First-principles data

compound & symmetry & theory & result \\
\hline
HfSnS4 & P-42_1m, tetragonal & DFT (PBE) & formation energy -0.80 eV/atom \\
yttrium phosphide & Fm-3m, cubic & DFT (PBEsol) & density of states within about 0.2 eV of the Fermi level 0.114 states/eV per atom \\